DFT results

Q: What does r2SCAN+rVV10 give for MnNbS5 in P21/m?
A: The volume per atom is 19 A^3/atom.

Task: estimate the r2SCAN meta-GGA result for Sn3Ag2Ca3 in Cmcm.
Answer: volume per atom 26 A^3/atom

Q: What does r2SCAN meta-GGA give for Zn2Mg3La in C2/m?
A: The volume per atom is 23 A^3/atom.

Task: estimate the r2SCAN meta-GGA result for Ac(CN2)F in P21/m.
Answer: volume per atom 15 A^3/atom

Task: estimate the r2SCAN meta-GGA result for Pt7Ca2 in R-3m.
Answer: volume per atom 18 A^3/atom

Q: What does r2SCAN+rVV10 give for Pt2LaBaSb2 in P-3m1?
A: The volume per atom is 27 A^3/atom.

Task: estimate the r2SCAN meta-GGA result for Cu2YCa in Fm-3m.
Answer: volume per atom 21 A^3/atom

Task: estimate the r2SCAN meta-GGA result for Ca4Pd4Ga3 in C2/c.
Answer: volume per atom 21 A^3/atom